Calculated properties

Crystal, Space group, Case, Method, Remark, Result
clean Si0.75Ge0.25(001)-(2×1) surface, -, "band of the Si-P stretch of PH2 bonded to Si (mixed with the motion of the slab's own bonds; one mode per cell) at the reacting site after the step PH3(g) → PH2* + H* (at the two atoms of one dimer (bare Si and bare Si)), simulation cell of 2.4 nm²", r²SCAN+rVV10, not checked against measurements; the product may have lower forms, infrared band strength per cell for out-of-plane polarisation 2.5 km/mol
gas-phase ligand exchange between AlH(C2H5)(CH3) and Zn(C2H5)2 to form AlH(C2H5)2 and Zn(C2H5)(CH3), -, -, r²SCAN-D4//ωB97X-D3(BJ), not checked against measurements, enthalpy of reaction at 298 K -1.3 kJ/mol
the gas-phase protolysis TaCl2F3 + HCl → TaCl3F2 + HF, -, -, ωB97X-D3(BJ), -, "r(Ta–F) of the reacting bond in the first reactant 1.88 Å; MBO of the reacting Ta–F bond in reactant 1 1.05; Hirshfeld stockholder charge of the first reactant's tantalum atom 0.83 e; length of the reacting H–Cl bond in the second reactant 1.28 Å; H-Cl Mayer BO (reacting bond, reactant 2) 0.99"
"first transition state in the aqueous cleavage of the Ge-Si bond of Ge(OH)2-Si on an edge of a ten-atom cage cut from silicon and capped with H, as on a (100) face, with Si elsewhere (a cluster model of SiGe) by F⁻", -, "3 further explicit waters, etchant at 1 mol/L, associative path; at this point: Ge-F forms", ωB97M-V/SMD//B3LYP-D4, -, bond order (Wiberg) of the Ge–Si linkage to the departing fragment 0.92; IAO charge on the central Ge atom 0.89 e; IAO charge q(Si) of the leaving atom 0.05 e; Wiberg bond order (WBO) of the forming germanium–fluorine bond 0.09
amorphous Sc2O3, -, "one N2 molecule, at one cell's lowest site, centred 1.81 Å from the nearest atom of the undisturbed glass, closest contact N to Sc 2.25 Å, at rest", r²SCAN+rVV10, "a learned potential made the glass; bonds of the glass change; for the intact gas, which may also react with the glass", harmonic vibrational frequency of the guest's highest mode with the glass atoms frozen 2420 cm^-1; 2nd largest harmonic wavenumber of the guest species with the host immobilized 390 cm^-1; 3rd highest harmonic frequency of the guest (host atoms fixed) 360 cm^-1; 4th highest guest harmonic frequency in the frozen-host approximation 300 cm^-1; 5th highest guest harmonic frequency in the frozen-host approximation 280 cm^-1; 6th highest guest harmonic frequency in the frozen-host approximation 150 cm^-1
reaction Si2H6* → 2 SiH3* on Si-terminated CoSi2(111) precovered with 9.9 Cl per nm², -, A = 1.12 nm², RPBE//rev-vdW-DF2, "the surface itself rearranges; the layer rearranges into a lower form than its reference; an adsorbed state may be short-lived; the layer has a lower arrangement that the search missed; the layer rearranges into a higher form than its reference, and a lower one may exist; may include a further rebuilding of the surface; no saddle, and the path may rise further", energy of the highest point on the proposed reaction path with respect to the isolated adsorbed products 2.36 eV
Si3Ge (P-4m2) with Te on 3.12% of the Ge sites (3.8×10²⁰ cm⁻³), -, "ordered alloy, periodic array of neutral dopants, at the undoped r2SCAN lattice, no spin-orbit coupling", r²SCAN, not checked against measurements, "EF − EC (rigid-band approximation, undoped host at the same electron concentration) 0.403 eV; DOS(EF) of the pristine host under equivalent rigid-band electron doping 4.2e+21 per eV per cm³"
MoO2F + SiCl3F abstraction channel of the gas-phase MoO2F2 + SiCl3 reaction, -, -, PW6B95-D3(BJ)//ωB97X-D3(BJ), the same calculation in ωB97M-V missed its lab check on activation energies, "enthalpy of activation at 298 K (doublet pathway, from separated reactants) -1.5 kJ/mol"
4H-SiC, P63mc, "Hg on Si's site, 4H polytype, charge -1, spin 1/2, on the hexagonal site of Si, about C1 symmetry, nucleus: Si with 4 C at 1.85 to 1.89 Å, 1.85 Å from the atom with the most spin", HSE, "rough, as it's sensitive to the k-mesh; the isotropic part lacks core polarization", Fermi-contact hyperfine coupling a for silicon-29 27.1 MHz; anisotropic HF interaction constant b for ²⁹Si (defined by A∥ = a + 2b) -0.90 MHz
non-crystalline Ga-Zn oxide of metal composition Ga:Zn = 1:2, -, "random atom, defect-free", r²SCAN ΔSCF, not checked against measurements; a learned potential made the glass, "average O 1s binding energy shift of the 6 O atoms coordinated by 4 Zn, with respect to the O average in the defect-free film -0.10 eV; Zn 2p BE shift vs. the defect-free film's Zn mean (average of 14 sites) 0.11 eV; Zn 2p BE shift vs. the defect-free film's Zn mean (lowest of 14 sites) -0.57 eV; highest Zn 2p core-level shift among 14 sites, relative to the mean Zn 2p binding energy of the defect-free film 0.56 eV; 1σ of the Zn 2p CLS (N = 14 sites) 0.28 eV; average Zn 2p binding energy shift of the 9 Zn atoms coordinated by 4 O, with respect to the Zn average in the defect-free film 0.09 eV"
free-standing α-PbO2-type (Pbcn) GeO2(110) slab with 2 cation layers, -, "hkl relative to a 4.3 Å × 5.3 Å × 4.8 Å cell, unpassivated", HSE06 on r²SCAN+rVV10 geometries, this method missed its lab check; the k-mesh can miss a band edge, ionization energy from the bulk VBM averaged over both surfaces 9.13 eV
N_O point defect close to the interface of amorphous HfO2 on amorphous In3GaZn2O8, -, "site in the amorphous In3GaZn2O8 film, 2.6 Å off interface 1, bonds to 3 indium and 1 zinc", TASK, one site in one model; includes a wider rearrangement of the stack; the same calculation in HSE06 missed its lab check, "effective correlation energy U (negative for negative-U behavior), charge state +1 -0.58 eV; effective correlation energy U (negative for negative-U behavior), charge state 0 0.26 eV"
clean Al(111) surface, -, "band of the torsion of CH3 bonded to N (one mode per cell) at the reacting site after the step SiMe3(NMe2) → SiMe3* + NMe2*, simulation cell of 1.1 nm²", GGA-PBEsol, not checked against measurements; the product may have lower forms, infrared band strength per cell for out-of-plane polarisation 0.6 km/mol
gaseous Zn(NMe2), -, name: (dimethylamido)zinc, binary-encounter-Bethe (BEB) theory on Hartree-Fock orbitals with an ωB97M-V threshold, this method missed its lab check, maximum total electron-impact ionization cross section 11.1 Å²
GaN (gallium nitride), P63mc, "cleavage along a (10-10) plane doped with P at N sites, wurtzite-type, P sheet concentration 1.51 nm⁻², i.e. 1 per 4 (1×1) cells of the plane, no net charge, original interplanar gap of 1.84 Å at the cut, each half ending in Ga and N, P at the surface following cleavage and relaxation", r²SCAN, may be a surface state, vacuum-referenced binding energy of the highest occupied state of the P-bearing face 5.53 eV
bare (0001)-oriented slab of hexagonal La2O3, -, "C atom (bonded to O and Mo, and to La of the surface) of intact adsorbed Mo(CO)6, 0.83 nm⁻² coverage", HSE06 ΔSCF on r²SCAN+rVV10 geometries, "its lab check passed, but had no case like this; a bond of the surface opens; a little less sure, as it converged slowly", "C 1s binding energy (referenced to the vacuum level of the adsorbate-free surface, calibrated to one measured line) 291.31 eV"
zinc-blende InP, F-43m, "Mg on In's site next to O on P's site, charge 0, atom: Mg with 1 O at 2.09 Å and 3 P at 2.57 Å, part of the defect", HSE06 ΔSCF on r²SCAN geometries, "such values missed their lab check, which had only other elements; one k-point can split like atoms by about 0.3 eV; the frozen core may make Mg's shifts 10 to 20% too large", Mg 2p binding energy minus that of magnesium substituting for indium in charge state -1 1.10 eV
reaction BH3* + F* → BH2* + HF* on Ru(0001) precovered with 11.8 F per nm², -, A = 1.02 nm², harmonic transition-state theory on optB88-vdW//rev-vdW-DF2, "the same calculation in rev-vdW-DF2 missed its lab check on clean surfaces' barriers; only an estimate, as no saddle converged", "log10 of the forward rate constant in s⁻¹ at 200 °C, per site at unit coverages -1.9; log10 of the forward rate constant in s⁻¹ at 300 °C, per site at unit coverages 0.7; log10 of the forward rate constant in s⁻¹ at 400 °C, per site at unit coverages 2.6"
Al(Me-amd)Cl2 adsorbed on Al-terminated θ-CuAl2(001), -, "Me-amd: N,N'-dimethylacetamidinate", optB88-vdW//rev-vdW-DF2, the same calculation in rev-vdW-DF2 missed its lab check on binding energies, harmonic Gibbs free energy of adsorption at 10 Pa and 300 °C 0.01 eV; harmonic Gibbs free energy of adsorption at 10 Pa and 400 °C 0.36 eV
zinc-blende GaAs, F-43m, "Ga on As's site next to O on As's site, charge 0, spin 1/2, about C1 symmetry, nucleus: Ga with 1 Ga at 2.37 Å and 3 As at 2.46 to 2.48 Å, 2.37 Å from the atom with the most spin", HSE, -, integrated spin magnetization in the atom's Voronoi volume 0.002 electrons; integrated s spin density inside the atomic PAW sphere -0.004 electrons; local p-channel spin population (PAW-sphere projection) -0.005 electrons; d contribution to the site's PAW-sphere spin magnetisation 0.005 electrons
amorphous In-Ga-Zn oxide (In:Ga:Zn = 1:3:2), -, "H atom (of a hydroxyl; nearest O at 0.983 and 1.94 Å; its O has Ga at 2.05 Å (which has 3 O), Zn at 2.11 Å (4 O), In at 2.34 Å (6 O)) at interstitial H (charge -1; as a hydroxyl; nearest metals Ga at 2.3 Å, Zn at 2.4 Å, Zn at 2.7 Å, In at 2.8 Å and Ga at 2.8 Å)", HSE06 on r²SCAN geometries, "such values missed their lab check, which had only other elements; a learned potential made the glass; metals trap two of the electrons, and in HSE06 such forms are almost never as stable as charge +1; includes a lasting rearrangement of the glass", ²H quadrupolar coupling constant (C_Q) 0.242 MHz; η (EFG) 0.07
aqueous-phase reaction between HBr and Cd(OH)(SH)(H2O)2 forming H2S and CdBr(OH)(H2O)2, -, "undissociated solutes at 1 mol L⁻¹ in pure water, no explicit solvent molecules", LC-ωPBE-D3(BJ)/SMD//B3LYP-D4, checked against only a few measurements, ΔG_rxn at 25 °C -65.6 kJ/mol
surface-hydroxylated anatase TiO2(001) (4.7 OH_t/nm²), -, "Cl atom (bonded to Mo) of intact adsorbed MoO2Cl2, 0.78 nm⁻² coverage", r²SCAN ΔSCF on r²SCAN+rVV10 geometries, "its lab check passed, but had no case like this; the real surface's full reconstruction is left out", "Cl 2p3/2 binding energy (referenced to the vacuum level of the adsorbate-free surface, calibrated to one measured line) 204.96 eV"
bilayer of H-WSTe (S-W-Te from the bottom) in AbA CbC stacking, -, "stacking written from the bottom layer up, anion sites capitalized", HSE06 on r²SCAN+rVV10 geometries, not checked against measurements, theoretical band gap 0.35 eV